Q: What does r2SCAN give for Cs₆CoSe₂Br₅ [I4̄m2, tetragonal]?
A: The crystal density is 4.60 g/cc, the cohesive energy is 3.09 eV per atom and the DOS at the Fermi level is 0.196 per eV per atom.

Task: estimate the r2SCAN result for CsPd₄As₂ [R3̄m, rhombohedral].
Answer: crystal density 7.68 g/cc, decomposition energy ΔEd (compound minus competing phases) 42 meV atom⁻¹, cohesive energy 3.67 eV per atom and DOS at the Fermi level 0.59 per eV per atom

Task: estimate the r2SCAN+U result for rock-salt RbF.
Answer: crystal density 3.88 g/cc
In experiments on it, the density is 3.8665 g/cm³ (NaCl structure).

Task: estimate the r2SCAN result for PbHgCdO₄ [Pmc2₁, orthorhombic].
Answer: crystal density 10.03 g/cc, cohesive energy 3.12 eV per atom and DOS at the Fermi level 0.035 per eV per atom

Task: estimate the r2SCAN result for EuSO₄ [I4₁/amd, tetragonal].
Answer: crystal density 4.92 g/cc, decomposition energy ΔEd (compound minus competing phases) 34 meV atom⁻¹ and cohesive energy 5.07 eV per atom
Measurements on EuSO4 (BaSO4 type, Pnma) find a density of 5.409 g/cm³ (X-ray diffraction).

Task: estimate the r2SCAN+U result for Rb₂FeO₃ [Cmcm, orthorhombic].
Answer: crystal density 4.50 g/cc and decomposition energy ΔEd (compound minus competing phases) 22 meV atom⁻¹

Q: What does PBE give for LaCrMnGe₂ [P4₂/mmc, tetragonal]?
A: The crystal density is 6.80 g/cc, the decomposition energy ΔEd (compound minus competing phases) is 21 meV atom⁻¹, the cohesive energy is 4.38 eV per atom and the DOS at the Fermi level is 0.34 per eV per atom.

Task: estimate the r2SCAN+U result for Sr2CrSbO6 [C2/m].
Answer: crystal density 6.03 g/cc and decomposition energy ΔEd (compound minus competing phases) -50 meV atom⁻¹

Q: What does r2SCAN+rVV10 give for BaSiO₃ [Pnma, orthorhombic]?
A: The crystal density is 4.50 g/cc, the decomposition energy ΔEd (compound minus competing phases) is 14 meV atom⁻¹ and the cohesive energy is 6.39 eV per atom.
When BaSiO3 (P212121) is measured, the density is 4.4 g/cm³ (given as specific gravity).

Q: What does r2SCAN give for Li₃MgTaO₅ [P1̄, triclinic]?
A: The crystal density is 5.45 g/cc, the decomposition energy ΔEd (compound minus competing phases) is -5 meV atom⁻¹ and the cohesive energy is 5.63 eV per atom.

Task: estimate the r2SCAN result for V₃PdC [Pm3̄m, cubic].
Answer: crystal density 7.19 g/cc, decomposition energy ΔEd (compound minus competing phases) 101 meV atom⁻¹, cohesive energy 5.48 eV per atom and DOS at the Fermi level 0.57 per eV per atom

Task: estimate the r2SCAN result for KCu₂O₂ [Cmcm, orthorhombic].
Answer: crystal density 4.65 g/cc, decomposition energy ΔEd (compound minus competing phases) -9 meV atom⁻¹ and cohesive energy 3.83 eV per atom

Q: What does r2SCAN+U give for LiMnCl4 [Fdd2]?
A: The crystal density is 2.60 g/cc.

Q: What does r2SCAN give for Cs₃Au₃Sb₂ [Cmme, orthorhombic]?
A: The crystal density is 6.35 g/cc, the decomposition energy ΔEd (compound minus competing phases) is 28 meV atom⁻¹ and the cohesive energy is 2.73 eV per atom.

Q: What does r2SCAN give for Na₂NbO₂ [P6₃/mmc, hexagonal]?
A: The crystal density is 4.09 g/cc, the decomposition energy ΔEd (compound minus competing phases) is 102 meV atom⁻¹, the cohesive energy is 4.72 eV per atom and the DOS at the Fermi level is 0.07 per eV per atom.

Q: What does r2SCAN give for NaPtSb [P213]?
A: The crystal density is 7.26 g/cc, the cohesive energy is 3.57 eV per atom and the DOS at the Fermi level is 0.23 per eV per atom.

Q: What does r2SCAN give for Ba2MgF6 [I4/mmm]?
A: The crystal density is 5.14 g/cc, the decomposition energy ΔEd (compound minus competing phases) is 6 meV atom⁻¹ and the cohesive energy is 5.30 eV per atom.

Q: What does r2SCAN give for Na2Pd3Pb4 [P6/mmm]?
A: The crystal density is 8.73 g/cc, the decomposition energy ΔEd (compound minus competing phases) is 39 meV atom⁻¹ and the DOS at the Fermi level is 0.57 per eV per atom.

Q: What does r2SCAN give for Na₃RuO₄ [P2/c, monoclinic]?
A: The crystal density is 4.20 g/cc and the cohesive energy is 4.21 eV per atom.

Task: estimate the r2SCAN+rVV10 result for K2W3Mo3Se6 [P31m].
Answer: crystal density 6.91 g/cc, decomposition energy ΔEd (compound minus competing phases) 30 meV atom⁻¹ and cohesive energy 5.07 eV per atom

Task: estimate the PBE result for Al5C3N [P63mc].
Answer: crystal density 2.97 g/cc, decomposition energy ΔEd (compound minus competing phases) 49 meV atom⁻¹ and cohesive energy 5.44 eV per atom
In experiments on it, the density is 3.039 g/cm³ (X-ray density, X-ray diffraction).

Task: estimate the r2SCAN+U result for Co₃Cr₂F₁₅ [Pnma, orthorhombic].
Answer: crystal density 3.87 g/cc and decomposition energy ΔEd (compound minus competing phases) 3 meV atom⁻¹

Task: estimate the r2SCAN result for CdZrF6 [Fm-3m].
Answer: crystal density 3.48 g/cc, decomposition energy ΔEd (compound minus competing phases) 37 meV atom⁻¹ and cohesive energy 4.94 eV per atom

Task: estimate the r2SCAN result for LaBe₂H₇ [P1, triclinic].
Answer: crystal density 2.67 g/cc and cohesive energy 3.09 eV per atom